Relaxed structures from a DFT study of Pt on Ir's site at the 1/2⟨110⟩ 60° dislocation in Ir (Fm-3m)

They can include metastable forms and reference structures, such as a clean host or a free molecule. Learned potentials proposed many of the starting structures, and made any amorphous part.

The defect in the dipole's cell (Ir629Pt), relaxed in PBEsol with the first 423 atoms held:
630
Lattice="41.2196 0 -0.6772 1.2199 26.5685 0.7014 0 0 8.1259" pbc="T T T"
Ir 24.336 1.26 -0.314
Ir 26.027 3.374 -0.24
Ir 32.51 5.323 -0.163
Ir 27.737 5.492 -0.171
Ir 22.82 5.698 -0.175
Ir 40.429 3.069 -0.131
Ir 37.247 5.254 -0.142
Ir 34.148 7.5 -0.118
Ir 38.822 7.468 -0.115
Ir 29.502 7.641 -0.119
Ir 24.94 7.872 -0.109
Ir 20.484 8.04 -0.073
Ir 35.735 9.694 -0.085
Ir 40.367 9.702 -0.11
Ir 31.114 9.81 -0.072
Ir 26.536 10.019 -0.053
Ir 16.011 7.983 0.024
Ir 21.998 10.23 -0.01
Ir 28.119 12.183 -0.007
Ir 23.564 12.403 0.025
Ir 17.475 10.246 0.074
Ir 19.005 12.484 0.07
Ir 25.146 14.57 0.064
Ir 15.953 14.682 0.139
Ir 20.551 14.695 0.09
Ir 22.118 16.889 0.12
Ir 12.946 10.178 0.213
Ir 14.444 12.432 0.158
Ir 11.351 14.57 0.23
Ir 23.715 19.074 0.159
Ir 11.497 7.925 0.259
Ir 9.859 12.287 0.304
Ir 23.893 25.694 0.313
Ir 8.376 9.992 0.387
Ir 5.27 12.09 0.448
Ir 6.76 14.384 0.36
Ir 2.274 7.549 0.544
Ir 6.922 7.704 0.468
Ir 3.773 9.811 0.503
Ir 2.463 0.949 0.604
Ir 3.997 3.19 0.607
Ir 0.762 5.301 0.563
Ir 5.506 5.436 0.586
Ir 0.671 11.952 0.553
Ir 7.292 1.122 0.678
Ir 8.803 3.365 0.669
Ir 10.305 5.602 0.677
Ir 12.145 1.304 0.775
Ir 17.028 1.386 0.948
Ir 13.699 3.519 0.879
Ir 21.9 1.357 1.022
Ir 18.641 3.585 1.041
Ir 23.597 3.489 1.104
Ir 15.245 5.711 1.092
Ir 34.88 5.274 1.2
Ir 39.614 5.263 1.228
Ir 30.131 5.398 1.186
Ir 25.317 5.599 1.183
Ir 20.22 5.746 1.175
Ir 36.484 7.469 1.239
Ir 41.159 7.496 1.235
Ir 31.819 7.558 1.235
Ir 27.206 7.746 1.238
Ir 18.258 8.008 1.315
Ir 22.705 7.995 1.259
Ir 33.421 9.737 1.276
Ir 38.051 9.682 1.26
Ir 28.818 9.905 1.289
Ir 24.265 10.141 1.319
Ir 19.733 10.259 1.379
Ir 25.842 12.299 1.363
Ir 21.284 12.469 1.398
Ir 22.851 14.649 1.43
Ir 5.482 23.209 1.39
Ir 6.988 25.452 1.382
Ir 13.752 7.978 1.495
Ir 15.216 10.219 1.49
Ir 16.726 12.467 1.462
Ir 13.652 14.636 1.533
Ir 18.251 14.704 1.465
Ir 24.428 16.827 1.468
Ir 15.171 16.891 1.512
Ir 19.802 16.921 1.481
Ir 12.038 19.034 1.535
Ir 16.707 19.131 1.51
Ir 21.382 19.122 1.511
Ir 8.789 21.141 1.481
Ir 13.537 21.285 1.504
Ir 18.272 21.353 1.531
Ir 10.291 23.387 1.456
Ir 15.081 23.522 1.514
Ir 11.82 25.629 1.454
Ir 12.154 12.372 1.579
Ir 9.054 14.484 1.645
Ir 10.546 16.768 1.584
Ir 7.398 18.868 1.626
Ir 23.007 21.306 1.554
Ir 19.867 23.557 1.579
Ir 16.652 25.742 1.564
Ir 21.483 25.749 1.647
Ir 9.222 7.81 1.74
Ir 10.664 10.097 1.656
Ir 7.565 12.187 1.735
Ir 5.95 16.577 1.71
Ir 6.079 9.893 1.807
Ir 4.466 14.286 1.794
Ir 1.602 3.119 1.934
Ir 3.131 5.362 1.928
Ir 4.603 7.618 1.871
Ir 1.461 9.747 1.895
Ir 2.972 12.011 1.86
Ir 4.875 1.031 1.997
Ir 6.399 3.274 1.99
Ir 7.892 5.521 1.958
Ir 9.719 1.218 2.072
Ir 11.224 3.461 2.081
Ir 14.583 1.353 2.225
Ir 19.468 1.397 2.347
Ir 16.165 3.555 2.34
Ir 12.782 5.647 2.277
Ir 24.336 1.26 2.395
Ir 21.138 3.581 2.435
Ir 26.027 3.374 2.469
Ir 32.51 5.323 2.546
Ir 27.737 5.492 2.538
Ir 17.706 5.741 2.507
Ir 22.82 5.698 2.534
Ir 40.429 3.069 2.577
Ir 37.247 5.254 2.567
Ir 34.148 7.5 2.59
Ir 38.822 7.468 2.594
Ir 29.502 7.641 2.589
Ir 24.94 7.872 2.6
Ir 20.484 8.04 2.636
Ir 35.735 9.694 2.624
Ir 40.367 9.702 2.598
Ir 31.114 9.81 2.636
Ir 16.011 7.983 2.732
Ir 26.536 10.019 2.656
Ir 21.998 10.23 2.698
Ir 28.119 12.183 2.702
Ir 23.564 12.403 2.733
Ir 4.559 25.355 2.693
Ir 17.475 10.246 2.783
Ir 19.005 12.484 2.778
Ir 25.146 14.57 2.772
Ir 15.953 14.682 2.848
Ir 20.551 14.695 2.799
Ir 17.486 16.921 2.847
Ir 22.118 16.889 2.828
Ir 6.395 21.055 2.807
Ir 11.166 21.22 2.848
Ir 7.888 23.301 2.78
Ir 12.688 23.464 2.837
Ir 9.407 25.544 2.772
Ir 12.946 10.178 2.922
Ir 14.444 12.432 2.867
Ir 11.351 14.57 2.938
Ir 12.857 16.839 2.896
Ir 9.711 18.96 2.923
Ir 14.371 19.093 2.871
Ir 19.045 19.142 2.863
Ir 23.715 19.074 2.867
Ir 15.905 21.333 2.87
Ir 20.639 21.343 2.898
Ir 17.475 23.554 2.904
Ir 14.233 25.7 2.857
Ir 11.497 7.925 2.968
Ir 9.859 12.287 3.013
Ir 8.244 16.68 2.993
Ir 22.258 23.529 2.953
Ir 23.893 25.694 3.022
Ir 19.07 25.762 2.969
Ir 8.376 9.992 3.096
Ir 6.76 14.384 3.069
Ir 5.106 18.754 3.079
Ir 6.922 7.704 3.177
Ir 3.773 9.811 3.212
Ir 5.27 12.09 3.156
Ir 2.463 0.949 3.312
Ir 3.997 3.19 3.316
Ir 0.762 5.301 3.272
Ir 5.506 5.436 3.295
Ir 2.274 7.549 3.253
Ir 0.671 11.952 3.262
Ir 7.292 1.122 3.386
Ir 8.803 3.365 3.377
Ir 10.305 5.602 3.386
Ir 12.145 1.304 3.484
Ir 13.699 3.519 3.587
Ir 17.028 1.386 3.657
Ir 21.9 1.357 3.731
Ir 18.641 3.585 3.749
Ir 23.597 3.489 3.813
Ir 15.245 5.711 3.801
Ir 34.88 5.274 3.908
Ir 39.614 5.263 3.937
Ir 30.131 5.398 3.894
Ir 25.317 5.599 3.892
Ir 20.22 5.746 3.883
Ir 36.484 7.469 3.947
Ir 41.159 7.496 3.944
Ir 31.819 7.558 3.943
Ir 27.206 7.746 3.947
Ir 18.258 8.008 4.023
Ir 22.705 7.995 3.968
Ir 33.421 9.737 3.985
Ir 38.051 9.682 3.968
Ir 28.818 9.905 3.998
Ir 24.265 10.141 4.028
Ir 19.733 10.259 4.088
Ir 25.842 12.299 4.071
Ir 21.284 12.469 4.106
Ir 22.851 14.649 4.139
Ir 5.482 23.209 4.098
Ir 6.988 25.452 4.091
Ir 13.752 7.978 4.203
Ir 15.216 10.219 4.199
Ir 16.726 12.467 4.17
Ir 13.652 14.636 4.241
Ir 18.251 14.704 4.174
Ir 24.428 16.827 4.177
Ir 15.171 16.891 4.221
Ir 19.802 16.921 4.19
Ir 12.038 19.034 4.244
Ir 16.707 19.132 4.218
Ir 21.382 19.122 4.219
Ir 8.789 21.141 4.19
Ir 13.537 21.285 4.213
Ir 18.272 21.353 4.239
Ir 10.291 23.387 4.164
Ir 15.081 23.522 4.222
Ir 11.82 25.629 4.163
Ir 12.154 12.372 4.288
Ir 10.546 16.768 4.292
Ir 7.398 18.868 4.335
Ir 23.007 21.306 4.263
Ir 19.867 23.557 4.287
Ir 16.652 25.742 4.273
Ir 9.222 7.81 4.449
Ir 10.664 10.097 4.365
Ir 7.565 12.187 4.444
Ir 9.054 14.484 4.353
Ir 5.95 16.577 4.419
Ir 21.483 25.749 4.355
Ir 6.079 9.893 4.516
Ir 4.466 14.286 4.503
Ir 1.602 3.119 4.642
Ir 3.131 5.362 4.637
Ir 4.603 7.618 4.579
Ir 1.461 9.747 4.604
Ir 2.972 12.011 4.569
Ir 4.875 1.031 4.705
Ir 6.399 3.274 4.699
Ir 7.892 5.521 4.667
Ir 9.719 1.218 4.78
Ir 11.224 3.461 4.79
Ir 14.583 1.353 4.933
Ir 16.165 3.555 5.048
Ir 12.782 5.647 4.985
Ir 24.336 1.26 5.103
Ir 19.468 1.397 5.056
Ir 21.138 3.581 5.144
Ir 26.027 3.374 5.178
Ir 27.737 5.492 5.246
Ir 17.706 5.741 5.216
Ir 22.82 5.698 5.243
Ir 40.429 3.069 5.286
Ir 32.51 5.323 5.254
Ir 37.247 5.254 5.275
Ir 34.148 7.5 5.299
Ir 38.822 7.468 5.302
Ir 29.502 7.641 5.298
Ir 24.94 7.872 5.308
Ir 20.484 8.04 5.344
Ir 35.735 9.694 5.333
Ir 40.367 9.702 5.307
Ir 31.114 9.81 5.345
Ir 16.011 7.983 5.441
Ir 26.536 10.019 5.365
Ir 21.998 10.23 5.407
Ir 28.119 12.183 5.411
Ir 23.564 12.403 5.442
Ir 4.559 25.355 5.402
Ir 17.475 10.246 5.492
Ir 19.005 12.484 5.487
Ir 25.146 14.57 5.481
Ir 20.551 14.695 5.508
Ir 22.118 16.889 5.537
Ir 6.395 21.055 5.516
Ir 7.888 23.301 5.489
Ir 12.688 23.464 5.546
Ir 9.407 25.544 5.481
Ir 12.946 10.178 5.63
Ir 14.444 12.432 5.576
Ir 11.351 14.57 5.647
Ir 15.953 14.682 5.556
Ir 12.857 16.839 5.605
Ir 17.486 16.921 5.556
Ir 9.711 18.96 5.631
Ir 14.371 19.093 5.58
Ir 19.045 19.142 5.572
Ir 23.715 19.074 5.576
Ir 11.166 21.22 5.557
Ir 15.905 21.333 5.579
Ir 20.639 21.343 5.607
Ir 17.475 23.554 5.613
Ir 14.233 25.7 5.565
Ir 11.497 7.925 5.676
Ir 9.859 12.287 5.722
Ir 8.244 16.68 5.702
Ir 22.258 23.529 5.662
Ir 23.893 25.694 5.73
Ir 19.07 25.762 5.678
Ir 8.376 9.992 5.804
Ir 6.76 14.384 5.778
Ir 5.106 18.754 5.788
Ir 6.922 7.704 5.885
Ir 3.773 9.811 5.921
Ir 5.27 12.09 5.865
Ir 2.463 0.949 6.021
Ir 3.997 3.19 6.024
Ir 0.762 5.301 5.981
Ir 5.506 5.436 6.003
Ir 2.274 7.549 5.961
Ir 0.671 11.952 5.971
Ir 7.292 1.122 6.095
Ir 8.803 3.365 6.086
Ir 10.305 5.602 6.094
Ir 12.145 1.304 6.192
Ir 13.699 3.519 6.296
Ir 17.028 1.386 6.366
Ir 21.9 1.357 6.439
Ir 23.597 3.489 6.521
Ir 18.641 3.585 6.458
Ir 15.245 5.711 6.509
Ir 34.88 5.274 6.617
Ir 39.614 5.263 6.645
Ir 30.131 5.398 6.603
Ir 25.317 5.599 6.6
Ir 20.22 5.746 6.592
Ir 36.484 7.469 6.656
Ir 41.159 7.496 6.652
Ir 31.819 7.558 6.652
Ir 27.206 7.746 6.655
Ir 18.258 8.008 6.732
Ir 22.705 7.995 6.677
Ir 33.421 9.737 6.694
Ir 38.051 9.682 6.677
Ir 28.818 9.905 6.707
Ir 24.265 10.141 6.737
Ir 19.733 10.259 6.796
Ir 25.842 12.299 6.78
Ir 21.284 12.469 6.815
Ir 22.851 14.649 6.848
Ir 5.482 23.209 6.807
Ir 6.988 25.452 6.799
Ir 13.752 7.978 6.912
Ir 15.216 10.219 6.908
Ir 16.726 12.467 6.879
Ir 18.251 14.704 6.882
Ir 24.428 16.827 6.886
Ir 15.171 16.891 6.929
Ir 19.802 16.921 6.899
Ir 16.707 19.132 6.927
Ir 21.382 19.122 6.928
Ir 8.789 21.141 6.899
Ir 13.537 21.285 6.922
Ir 18.272 21.353 6.948
Ir 10.291 23.387 6.873
Ir 15.081 23.522 6.931
Ir 11.82 25.629 6.871
Ir 12.154 12.372 6.997
Ir 13.652 14.636 6.95
Ir 10.546 16.768 7.001
Ir 7.398 18.868 7.043
Ir 12.038 19.034 6.952
Ir 23.007 21.306 6.971
Ir 19.867 23.557 6.996
Ir 16.652 25.742 6.982
Ir 10.664 10.097 7.074
Ir 9.054 14.484 7.062
Ir 5.95 16.577 7.128
Ir 21.483 25.749 7.064
Ir 9.222 7.81 7.158
Ir 6.079 9.893 7.224
Ir 7.565 12.187 7.153
Ir 4.466 14.286 7.211
Ir 3.131 5.362 7.346
Ir 4.603 7.618 7.288
Ir 1.461 9.747 7.313
Ir 2.972 12.011 7.277
Ir 4.875 1.031 7.414
Ir 1.602 3.119 7.351
Ir 6.399 3.274 7.407
Ir 7.892 5.521 7.376
Ir 9.719 1.218 7.489
Ir 11.224 3.461 7.498
Ir 14.583 1.353 7.642
Ir 12.782 5.647 7.694
Ir 19.468 1.397 7.765
Ir 16.165 3.555 7.757
Ir 21.138 3.581 7.852
Ir 17.706 5.741 7.925
Ir 4.559 25.355 8.11
Ir 6.395 21.055 8.225
Ir 7.888 23.301 8.198
Ir 9.407 25.544 8.19
Ir 12.857 16.839 8.313
Ir 17.486 16.921 8.265
Ir 9.711 18.96 8.34
Ir 14.371 19.093 8.289
Ir 19.045 19.142 8.28
Ir 11.166 21.22 8.266
Ir 15.905 21.333 8.287
Ir 20.639 21.343 8.316
Ir 12.688 23.464 8.254
Ir 17.475 23.554 8.321
Ir 14.233 25.7 8.274
Ir 8.244 16.68 8.411
Ir 22.258 23.529 8.371
Ir 19.07 25.762 8.387
Ir 5.106 18.754 8.497
Ir 34.019 0.871 -0.259
Ir 29.189 1.042 -0.292
Ir 38.843 0.852 -0.19
Ir 35.643 3.056 -0.192
Ir 30.854 3.17 -0.223
Ir 37.292 11.901 -0.064
Ir 38.824 14.13 -0.053
Ir 40.341 16.375 -0.075
Ir 41.807 18.625 -0.059
Ir 32.692 11.983 -0.032
Ir 34.266 14.156 0.003
Ir 29.71 14.353 0.036
Ir 35.824 16.353 0.029
Ir 31.289 16.513 0.081
Ir 26.728 16.741 0.107
Ir 37.313 18.586 0.092
Ir 32.873 18.656 0.139
Ir 28.341 18.903 0.156
Pt 35.169 20.873 0.217
Ir 30.159 21.052 0.211
Ir 25.381 21.241 0.206
Ir 40.25 20.882 0.275
Ir 36.869 23.025 0.349
Ir 31.899 23.162 0.283
Ir 27.054 23.38 0.269
Ir 28.73 25.5 0.338
Ir 3.665 16.476 0.445
Ir 38.464 25.211 0.43
Ir 33.592 25.281 0.364
Ir 2.172 14.21 0.516
Ir 41.786 23.075 0.469
Ir 36.43 0.844 1.123
Ir 31.608 0.943 1.076
Ir 26.765 1.151 1.052
Ir 33.252 3.096 1.145
Ir 28.446 3.266 1.122
Ir 38.034 3.047 1.188
Ir 34.992 11.924 1.308
Ir 39.591 11.913 1.266
Ir 30.401 12.073 1.334
Ir 36.546 14.12 1.334
Ir 41.104 14.158 1.254
Ir 38.084 16.351 1.337
Ir 3.971 20.986 1.344
Ir 2.134 25.28 1.273
Ir 31.986 14.239 1.374
Ir 27.431 14.467 1.405
Ir 33.556 16.4 1.414
Ir 39.552 18.614 1.393
Ir 29.015 16.634 1.451
Ir 35.095 18.552 1.475
Ir 30.623 18.789 1.505
Ir 26.037 19.001 1.514
Ir 32.575 20.935 1.57
Ir 37.815 20.857 1.596
Ir 27.764 21.152 1.565
Ir 29.465 23.277 1.631
Ir 24.651 23.468 1.613
Ir 39.33 23.047 1.749
Ir 34.325 23.063 1.67
Ir 36.024 25.213 1.747
Ir 31.155 25.389 1.704
Ir 26.308 25.605 1.682
Ir 40.914 25.246 1.849
Ir 0.05 0.888 1.905
Ir 1.387 16.409 1.886
Ir 2.84 18.653 1.85
Ir 29.188 1.043 2.416
Ir 1.484 20.937 2.428
Ir 34.019 0.871 2.45
Ir 38.849 0.855 2.52
Ir 35.643 3.055 2.516
Ir 30.854 3.171 2.485
Ir 37.293 11.9 2.645
Ir 40.341 16.376 2.634
Ir 41.807 18.624 2.649
Ir 32.692 11.983 2.676
Ir 38.824 14.131 2.656
Ir 34.266 14.155 2.711
Ir 29.71 14.352 2.745
Ir 35.824 16.35 2.736
Ir 3.047 23.116 2.668
Ir 31.289 16.512 2.79
Ir 26.728 16.741 2.816
Ir 37.312 18.587 2.798
Ir 32.869 18.654 2.846
Ir 28.342 18.902 2.865
Ir 35.218 20.875 2.942
Ir 30.167 21.051 2.921
Ir 25.377 21.241 2.915
Ir 40.246 20.883 2.983
Ir 36.831 23.01 3.045
Ir 31.89 23.162 2.994
Ir 27.052 23.38 2.978
Ir 28.73 25.5 3.046
Ir 38.465 25.213 3.14
Ir 33.593 25.279 3.073
Ir 2.172 14.21 3.225
Ir 3.665 16.477 3.154
Ir 41.782 23.078 3.177
Ir 36.431 0.844 3.831
Ir 31.61 0.94 3.784
Ir 26.765 1.152 3.761
Ir 28.447 3.266 3.831
Ir 38.034 3.048 3.897
Ir 33.251 3.097 3.854
Ir 34.992 11.924 4.017
Ir 39.591 11.913 3.974
Ir 30.401 12.074 4.043
Ir 36.545 14.125 4.043
Ir 41.105 14.158 3.963
Ir 38.084 16.353 4.045
Ir 2.131 25.279 3.982
Ir 31.986 14.24 4.083
Ir 27.431 14.467 4.114
Ir 33.557 16.401 4.121
Ir 39.551 18.617 4.103
Ir 3.973 20.985 4.054
Ir 29.015 16.633 4.159
Ir 35.092 18.566 4.18
Ir 30.621 18.786 4.213
Ir 26.038 19.002 4.222
Ir 32.635 20.942 4.274
Ir 37.773 20.86 4.297
Ir 27.769 21.152 4.273
Ir 29.466 23.277 4.339
Ir 24.652 23.468 4.322
Ir 34.342 23.049 4.369
Ir 31.154 25.392 4.411
Ir 26.308 25.605 4.39
Ir 39.322 23.041 4.455
Ir 36.032 25.214 4.457
Ir 0.049 0.888 4.614
Ir 1.386 16.409 4.595
Ir 2.84 18.654 4.56
Ir 40.908 25.242 4.557
Ir 29.189 1.043 5.126
Ir 1.47 20.936 5.132
Ir 34.02 0.872 5.158
Ir 38.848 0.855 5.228
Ir 35.643 3.055 5.226
Ir 30.853 3.171 5.194
Ir 40.341 16.375 5.342
Ir 37.292 11.9 5.354
Ir 32.692 11.983 5.385
Ir 38.824 14.131 5.363
Ir 34.266 14.155 5.42
Ir 35.823 16.351 5.447
Ir 41.807 18.623 5.358
Ir 3.047 23.114 5.375
Ir 29.71 14.352 5.454
Ir 31.289 16.512 5.498
Ir 26.728 16.741 5.525
Ir 37.311 18.586 5.509
Ir 32.868 18.654 5.555
Ir 28.342 18.902 5.574
Ir 35.22 20.864 5.613
Ir 30.168 21.052 5.625
Ir 25.378 21.24 5.624
Ir 40.246 20.882 5.695
Ir 31.895 23.164 5.699
Ir 27.052 23.38 5.686
Ir 36.828 23.005 5.769
Ir 38.463 25.211 5.847
Ir 33.593 25.281 5.782
Ir 28.73 25.5 5.755
Ir 2.172 14.21 5.933
Ir 3.665 16.476 5.862
Ir 41.786 23.076 5.887
Ir 36.43 0.844 6.539
Ir 31.608 0.944 6.492
Ir 26.765 1.151 6.469
Ir 28.446 3.266 6.54
Ir 38.034 3.048 6.605
Ir 33.252 3.096 6.562
Ir 34.992 11.924 6.726
Ir 39.59 11.913 6.683
Ir 41.105 14.159 6.671
Ir 2.132 25.279 6.69
Ir 30.401 12.073 6.751
Ir 36.546 14.12 6.751
Ir 31.986 14.239 6.792
Ir 27.431 14.466 6.823
Ir 33.556 16.4 6.829
Ir 38.083 16.352 6.755
Ir 39.553 18.612 6.809
Ir 3.977 20.985 6.763
Ir 29.015 16.633 6.868
Ir 35.093 18.556 6.882
Ir 30.623 18.789 6.922
Ir 26.037 19.001 6.93
Ir 32.567 20.932 6.975
Ir 37.809 20.851 6.997
Ir 27.764 21.152 6.98
Ir 29.465 23.278 7.047
Ir 24.65 23.468 7.031
Ir 34.322 23.064 7.065
Ir 31.155 25.389 7.12
Ir 26.308 25.605 7.099
Ir 39.326 23.043 7.162
Ir 36.023 25.21 7.166
Ir 0.049 0.888 7.323
Ir 1.387 16.409 7.303
Ir 2.84 18.653 7.267
Ir 40.913 25.243 7.265
Ir 1.486 20.936 7.842
Ir 3.047 23.116 8.083
